Task: estimate the LC-ωPBE result for an undercoordinated C atom with three Si neighbours near the interface of 4H-SiC/SiO2 on the polar faces of the 4H-SiC (0.8 Å into the 4H-SiC from interface 2, the C face, (000-1), of 4H-SiC against SiO2, total charge 0, reaction: C• + HF → C-F + H) (remark: one path at one site in one model; not checked against measurements).
Answer: barrier for the forward reaction 2.85 eV, Ea,rev 1.35 eV and reaction energy 1.49 eV